## Zn₄OF₆ in P4₂/nmc, tetragonal
r²SCAN results
average Bader volume of Zn: 9.0 Å3
average Bader volume of O: 13.1 Å3
average Bader volume of F: 11.7 Å3

## LiScNiSi in F-43m
r²SCAN results
mean net atomic charge of Li from Bader analysis: 0.82 e
mean net atomic charge of Sc from Bader analysis: 1.42 e
mean net atomic charge of Ni from Bader analysis: -1.08 e
mean net atomic charge of Si from Bader analysis: -1.17 e